First-principles data

PBEsol+DMFT run on Sc2V3Rh in R-3m finished: largest long-lived d-shell local moment in the paramagnetic state = 0.541 Bohr magnetons, largest instantaneous d-shell magnetic moment = 2.020 Bohr magnetons, effective mass enhancement = 1.319
PBEsol+DMFT run on RuZrVN2 in R3m finished: largest long-lived d-shell local moment in the paramagnetic state = 1.431 Bohr magnetons, largest instantaneous d-shell magnetic moment = 2.234 Bohr magnetons, effective mass enhancement = 2.492
PBEsol+DMFT run on Mg6MnAs2 in P-62m, P-62m configuration, 42% heteroatomic pairs (remark: not the ground state) finished: largest long-lived d-shell local moment in the paramagnetic state = 2.988 Bohr magnetons, largest instantaneous d-shell magnetic moment = 3.172 Bohr magnetons
PBEsol+DMFT run on Ti2N2S in Cmc21 finished: largest long-lived d-shell local moment in the paramagnetic state = 0.000 Bohr magnetons, largest instantaneous d-shell magnetic moment = 1.339 Bohr magnetons
PBEsol+DMFT run on FeSi-type RuSi finished: largest long-lived d-shell local moment in the paramagnetic state = 0.032 Bohr magnetons, largest instantaneous d-shell magnetic moment = 1.419 Bohr magnetons
PBEsol+DMFT run on Fe2MnPd in Fm-3m, under 15 GPa finished: largest long-lived d-shell local moment in the paramagnetic state = 2.402 Bohr magnetons, largest instantaneous d-shell magnetic moment = 2.970 Bohr magnetons
PBEsol+DMFT run on Pt3NiS8 in R-3m, +2.4% biaxial (10-10) strain at constant perpendicular cell length finished: largest long-lived d-shell local moment in the paramagnetic state = 0.000 Bohr magnetons, largest instantaneous d-shell magnetic moment = 1.109 Bohr magnetons
PBEsol+DMFT run on Mn4NiAl5 in P4/mmm, (100) biaxial strain, ε = +2% finished: largest long-lived d-shell local moment in the paramagnetic state = 2.695 Bohr magnetons, largest instantaneous d-shell magnetic moment = 3.062 Bohr magnetons
PBEsol+DMFT run on Zr5Rh4Co in P4/mmm finished: largest long-lived d-shell local moment in the paramagnetic state = 0.482 Bohr magnetons, largest instantaneous d-shell magnetic moment = 1.494 Bohr magnetons, effective mass enhancement = 1.206
PBEsol+DMFT run on LaFeAl4 in Pmma finished: largest long-lived d-shell local moment in the paramagnetic state = 0.327 Bohr magnetons, largest instantaneous d-shell magnetic moment = 1.697 Bohr magnetons, effective mass enhancement = 1.270
PBEsol+DMFT run on VIr3Ga2 in P4/mmm, at 5 GPa finished: largest long-lived d-shell local moment in the paramagnetic state = 0.326 Bohr magnetons, largest instantaneous d-shell magnetic moment = 1.870 Bohr magnetons, effective mass enhancement = 1.208
PBEsol+DMFT run on HfTiMoS6 in R3 finished: largest long-lived d-shell local moment in the paramagnetic state = 1.213 Bohr magnetons, largest instantaneous d-shell magnetic moment = 2.078 Bohr magnetons
PBEsol+DMFT run on MnCo3Pd in Imm2 finished: largest long-lived d-shell local moment in the paramagnetic state = 1.789 Bohr magnetons, largest instantaneous d-shell magnetic moment = 2.665 Bohr magnetons, effective mass enhancement = 2.417
PBEsol+DMFT run on Nb2Co7 in C2/m, under 15 GPa finished: largest long-lived d-shell local moment in the paramagnetic state = 0.337 Bohr magnetons, largest instantaneous d-shell magnetic moment = 1.737 Bohr magnetons, effective mass enhancement = 1.513
PBEsol+DMFT run on Hf3NbCN2 in Imm2 finished: largest long-lived d-shell local moment in the paramagnetic state = 0.080 Bohr magnetons, largest instantaneous d-shell magnetic moment = 1.661 Bohr magnetons, effective mass enhancement = 1.027
PBEsol+DMFT run on PdCu2Te6 in P-31m finished: largest long-lived d-shell local moment in the paramagnetic state = 0.009 Bohr magnetons, largest instantaneous d-shell magnetic moment = 0.811 Bohr magnetons, effective mass enhancement = 1.005
PBEsol+DMFT run on CrGa in Pm-3m, ε = +1.6% along [111], all other strain components zero finished: largest long-lived d-shell local moment in the paramagnetic state = 2.976 Bohr magnetons, largest instantaneous d-shell magnetic moment = 3.365 Bohr magnetons
PBEsol+DMFT run on Hf8NiCo3 in P4/mmm, +0.75% biaxial strain in the (001) plane finished: largest long-lived d-shell local moment in the paramagnetic state = 0.612 Bohr magnetons, largest instantaneous d-shell magnetic moment = 1.516 Bohr magnetons, effective mass enhancement = 1.570
PBEsol+DMFT run on SnSiMn6Ge4 in P6/mmm finished: largest long-lived d-shell local moment in the paramagnetic state = 1.733 Bohr magnetons, largest instantaneous d-shell magnetic moment = 2.492 Bohr magnetons
PBEsol+DMFT run on Fe2PtCo3Ir2 in Pmmm, in the unit cell of Fe2PtPd3Ir2 finished: largest long-lived d-shell local moment in the paramagnetic state = 2.540 Bohr magnetons, largest instantaneous d-shell magnetic moment = 2.809 Bohr magnetons
PBEsol+DMFT run on Zr2CoNiSi2 in R-3m finished: largest long-lived d-shell local moment in the paramagnetic state = 0.055 Bohr magnetons, largest instantaneous d-shell magnetic moment = 1.331 Bohr magnetons, effective mass enhancement = 1.065
PBEsol+DMFT run on Co2S in Cmcm, +4.5% shear strain between [001] and [100] finished: largest long-lived d-shell local moment in the paramagnetic state = 0.322 Bohr magnetons, largest instantaneous d-shell magnetic moment = 1.500 Bohr magnetons, effective mass enhancement = 1.638
PBEsol+DMFT run on Cr2Se2ClI in Pmm2 finished: largest long-lived d-shell local moment in the paramagnetic state = 3.257 Bohr magnetons, largest instantaneous d-shell magnetic moment = 3.459 Bohr magnetons
PBEsol+DMFT run on Sc5CoGa4 in P4/mmm, (001) biaxial strain, ε = -3% finished: largest long-lived d-shell local moment in the paramagnetic state = 0.441 Bohr magnetons, largest instantaneous d-shell magnetic moment = 1.479 Bohr magnetons, effective mass enhancement = 1.300